| formula | case | functional | remark | result |
|---|---|---|---|---|
| transformation of surface-bound Ta(CH3O)3(NH) into surface-bound Ta(CH3OH)(CH3O)2N on the nitrogen-terminated (10-11) face of epsilon-TaN | - | optB88-vdW//rev-vdW-DF2 | this method puts whole depositions too far uphill | reaction energy (each species adsorbed separately) 0.83 eV |
| surface decomposition of AlCl3F* to AlCl2F* + Cl* on the Al termination of Al3Ta(110) | - | rev-vdW-DF2 | this method puts whole depositions too far uphill | reaction energy (each species adsorbed separately) -0.10 eV |
| F-doped silicon oxide (SiOF) with 7 at.% F (amorphous Si36F8O68 model) | reaction Si-F + H2O → Si-OH + HF of one molecule with one Si-F bond, at one 1.58 Å bond picked for a low product, with the attacked Si bonded to 1 F and 3 O, and the leaving F to 1 Si | PBE0-D3(BJ) on r²SCAN+rVV10 geometries | the same calculation in r2SCAN+rVV10 missed its lab check on reaction energies; the glass is a bond-switching model | reaction energy (from the free gas and the empty glass, with the by-product removed to the gas, negative if favourable) 0.22 eV |
| the reaction SiI2* → SiI* + I* on Si-terminated tetragonal MoSi2(112) | - | rev-vdW-DF2 | not checked against measurements; a pose with a barely broken bond is lower; the surface itself rearranges | reaction energy (each species adsorbed separately) -0.32 eV |
| the reaction CH3CCHC(CH2)O* + O* → CH2CCHC(CH2)O* + OH* on Mo(110) | - | rev-vdW-DF2 | not checked against measurements | reaction energy (each species adsorbed separately) 0.94 eV |
| the reaction H2O* → OH* + H* on Al-terminated θ-CuAl2(001) | - | rev-vdW-DF2 | not checked against measurements | reaction energy (each species adsorbed separately) -0.99 eV |
| reaction Sc(cyclo[CCHCHCHCH])Cp2* → ScCp2* + cyclo[CCHCHCHCH]* on Al/Sc-terminated Al3Sc(111) | - | rev-vdW-DF2 | this method puts whole depositions too far uphill; the surface itself rearranges | reaction energy (each species adsorbed separately) 0.21 eV |
| Rh(C2H5)F5* fragmentation step giving RhF5* + C2H5* on an Rh(111) slab | - | r²SCAN+rVV10//rev-vdW-DF2 | this method puts whole depositions too far uphill; the energy of spin polarization is rev-vdW-DF2's; the slab's lower magnetic state isn't used | reaction energy (each species adsorbed separately) -0.75 eV |
| reaction Ni(Me-amd)* → Ni(CH3NC(CH3)NCH2)* + H* on Ni/Si-terminated NiSi(111) | Me-amd: N,N'-dimethylacetamidinate | rev-vdW-DF2 | this method puts whole depositions too far uphill | reaction energy (each species adsorbed separately) -0.38 eV |
| loss of one H atom from adsorbed CH2CCHCC to the Al/Rh-terminated RhAl(110) surface, leaving CHCCHCC* and H* | - | optB88-vdW//rev-vdW-DF2 | not checked against measurements | reaction energy (each species adsorbed separately) 0.11 eV |
| wurtzite CoO(0001) with 5.7 bridging OH per nm² (a model of cobalt's native oxide) | reaction [C2H3O2]* + MoCl5 → Cl* + [C2H3O2]MoCl4* at a full inhibitor layer of acetic acid (bound by AcOH + OH* → C2H3O2* + H2O; 5.7 per nm²), less one molecule per cell,, 1.40 nm² cell | optB88-vdW//r²SCAN+rVV10 | not checked against measurements; other bonds change too; this method nearly closes the oxide's gap | reaction energy (from the separated reactants to the adsorbed products) -0.98 eV |
| loss of one H atom from adsorbed NH2NH to the Hf/N-terminated HfN(100) surface, leaving NH2N* and H* | - | optB88-vdW//rev-vdW-DF2 | not checked against measurements; the program warned about an electronic state | reaction energy (each species adsorbed separately) 0.47 eV |
| bare Si(100), with buckled dimers (p(2×2)) | etch step (*Si)2(*SiBr)SiBr → the surface without it + SiBr2(g) (SiBr2 leaving, with its neighbour's Br; once the site has reacted with 1 Br2), 1.18 nm² cell | rev-vdW-DF2//r²SCAN+rVV10 | not checked against measurements; for the first to leave a perfect terrace; it's only for a move to another site | reaction energy (to the adsorbed products, before desorption) 2.46 eV |
| AlN in the amorphous state | reaction Al-N + H2O → Al-OH + H-N of one molecule with one Al-N bond, lowest found in a search over such bonds | r²SCAN on r²SCAN+rVV10 geometries | the same calculation in r2SCAN+rVV10 missed its lab check on reaction energies; a learned potential made the glass; the search is unsure in glasses with a metal; the attacked bond doesn't fully break | reaction energy (from the free gas and the empty glass, negative if favourable) -2.12 eV |
| Pt (111), bare | reaction Ru(dmbd)(CO)3 → Ru(CO)3* + dmbd* (Ru(dmbd)(CO)3 = tricarbonyl(2,3-dimethylbutadiene)ruthenium), 1.07 nm² cell | optB88-vdW//r²SCAN+rVV10 | not checked against measurements; its electronic state is in doubt | reaction energy (from the separated reactants to the adsorbed products) -1.65 eV |
| reaction Ti(N(CH3)2)2Cl* + AlH(CH3)2Cl* → Ti(N(CH3)2)2(CH3)Cl* + AlH(CH3)Cl* on Al-terminated γ-TiAl(110) | - | r²SCAN+rVV10//rev-vdW-DF2 | this method puts whole depositions too far uphill; a bond is so stretched that an adsorbate may be little more than its pieces; the slab's lower magnetic state isn't used | reaction energy (each species adsorbed separately) 0.07 eV |
| Cu (111), bare | reaction Ru(tmm)(CO)3 → Ru(tmm)(CO)2* + CO* (Ru(tmm)(CO)3 = tricarbonyl(trimethylenemethane)ruthenium) at a full inhibitor layer of diethyl sulfide (bound by Et2S → C4H9S* + ½ H2; 2.7 per nm²), 1.48 nm² cell | rev-vdW-DF2//r²SCAN+rVV10 | not checked against measurements; the inhibitors move aside, over an unknown barrier | reaction energy (from the separated reactants to the adsorbed products) 0.79 eV |
| the reaction CHCH(CH)O* + O* → CHCH(C)O* + OH* on Ir(211) | - | RPBE//rev-vdW-DF2 | not checked against measurements | reaction energy (each species adsorbed separately) 0.15 eV |
| the reaction CHOH* → COH* + H* on Ni-terminated δ-Ni2Si(100) (axes b < a < c) | - | RPBE//rev-vdW-DF2 | not checked against measurements | reaction energy (each species adsorbed separately) 0.36 eV |
| Co (0001), bare | reaction HfCl4 → HfCl4* (between the inhibitors) at a full inhibitor layer of (dimethylamino)trimethylsilane (bound by SiMe3(NMe2) → SiC5H14N* + ½ H2; 2.0 per nm²), 1.47 nm² cell | r²SCAN+rVV10 | not checked against measurements; the inhibitors move aside, over an unknown barrier | reaction energy (from the separated reactants to the adsorbed products) -2.07 eV |
| amorphous SiO2 with 4.1 OH per nm² | reaction Ru(acac)2(CO)2 → Ru(acac)2(CO)* + CO (Ru(acac)2(CO)2 = bis(acetylacetonato)dicarbonylruthenium) at a full inhibitor layer of bis(dimethylamino)dimethylsilane (bound by SiMe2(NMe2)2 + H* → SiC4H12N* + C2H7N; 2.1 per nm²), less one molecule per cell,, 1.45 nm² cell | ωB97M-V//r²SCAN+rVV10 | not checked against measurements; one patch of a glass that a learned potential made; the reference layer relaxed to a lower form; the slab has a lower form | reaction energy (from the separated reactants to the adsorbed products) -0.07 eV; reaction energy (from the separated reactants to the separated products) 0.19 eV |
| Ti(0001) with 0.8 I/nm² on the terrace | etch step *TiI + *I → TiI2(g) (the Ti is an adatom, and takes I from the terrace), 1.19 nm² cell | r²SCAN+rVV10 | not checked against measurements; r2SCAN+rVV10's magnetism here may be an artefact | reaction energy (to the adsorbed products, before desorption) 0.03 eV |
| the reaction SiCl2(CH3)2* → SiCl(CH3)2* + Cl* on Ni(111) | - | r²SCAN+rVV10//rev-vdW-DF2 | not checked against measurements | reaction energy (each species adsorbed separately) -1.42 eV |
| SiN(CH3)2* → N(CH3)2* + Si* on the (110) face of Mo3Si terminated by Si | - | rev-vdW-DF2 | not checked against measurements | reaction energy (each species adsorbed separately) -0.09 eV |